| compound | system | theory | remark | result |
|---|---|---|---|---|
| I* on Al-terminated D023-ZrAl3(110) | supercell area of 1.47 nm² | rev-vdW-DF2 | not checked against measurements; the surface itself rearranges | mean formation energy per adsorbate (6.1 per nm², against I2(g)) -1.64 eV; mean formation energy per adsorbate (6.8 per nm², against I2(g)) -1.55 eV |
| an adlayer of NiCp on Al-terminated Ni2Al3(10-11) | 1.93 nm² cell | RPBE//rev-vdW-DF2 | not checked against measurements; lies above a mixture of thinner and denser layers in rev-vdW-DF2 | mean formation energy per adsorbate (4.1 per nm², against Ni(s), CH4(g) and H2(g)) 5.96 eV |
| adlayer of acac on Al/Cu-terminated θ-CuAl2(101) | 1.88 nm² cell, acac: acetylacetonate | optB88-vdW//rev-vdW-DF2 | not checked against measurements; at best metastable in rev-vdW-DF2; lies above a mixture of thinner and denser layers in rev-vdW-DF2 | mean formation energy per adsorbate (2.7 per nm², against CH4(g), H2O(g) and H2(g)) 3.29 eV |
| layer of adsorbed CH3CH(CH2)CH3 on the Al/Cu-terminated (001) facet of η2-CuAl (lattice axes ordered b < c < a) | supercell area of 1.23 nm² | optB88-vdW//rev-vdW-DF2 | not checked against measurements | mean formation energy per adsorbate (5.7 per nm², against CH4(g) and H2(g)) 2.25 eV |